* monoclinic AsS$_2$ (space group P2$_1$), substitutional Ru on the S site (site 8 of 8), 1 in 16: r2SCAN+rVV10 mean nearest-neighbor distance d$_{NN}$ of the dopant site 2.227 Å, change in average atomic volume -5.009 %
* monoclinic Ba$_2$CaSe$_4$Sn (space group P2/m), substitutional Ag on the Sn site, 1 in 4: r2SCAN+D3(BJ) (remark: doubtful: it includes the strain energy of another functional's geometry) energy of substitution 1.43 eV
* tetragonal AsCr$_2$ (0 0 1) (space group P4/nmm), 18.7 Å film: PET-OMat-S (machine-learned potential) surface energy γ 1.01 J/m²
* tetragonal Cu$_2$Si$_2$U (1 0 0) (space group I4/mmm), 7.8 Å film: r²SCAN (remark: doubtful: the result may have an error that comes from the set-up or the analysis) maximum local spin moment 2.691 μ_B
* tetragonal Ag$_3$Au$_{12}$Cr (space group P4/mmm): LDA DOS within ~0.4 eV of E$_F$ 0.352 states/eV per atom, degree of spin polarisation around E$_F$ 8.68 %, maximum local spin moment 3.608 μ_B
* monoclinic Mo$_2$SeTe$_3$ (space group P2/m), 2D form, 2 layers: MS-PBEl IP 5.05 eV
* CaMg6La (space group P-6m2), neutral Ca vacancy, 48-atom cell: r²SCAN DOS within ~0.4 eV of E$_F$ 0.670 states/eV per atom
* monoclinic As$_2$BK$_3$ (1 1 0) (space group C2/c), 12.6 Å film: HSE avg. NN distance r$_{NN}$ 2.517 Å, separation of the film's two opposite outermost atomic planes 10.98 Å, closest atom–atom distance 1.861 Å
* hexagonal AlC$_2$Nb$_4$Zn (space group P$\bar{6}$m2), substitutional P on the C site, 1 in 8: OFR2 DOS within ~0.4 eV of E$_F$ 0.488 states/eV per atom
* rhombohedral BiIMgSr (space group R$\bar{3}$m): LDA hole effective mass (harmonic mean over directions) 0.282 m_0
* rhombohedral Be$_2$F$_8$K$_2$Sr (space group R$\bar{3}$m), substitutional B on the Be site, 1 in 8: r²SCAN energy of substitution 5.80 eV
* tetragonal Co$_2$NbSc (1 1 0) (space group P4/mmm), 6.4 Å film: GGA-PBEsol DOS within ~0.2 eV of E$_F$ 0.725 states/eV per atom, degree of spin polarisation around E$_F$ -7.03 %, maximum local spin moment 0.505 μ_B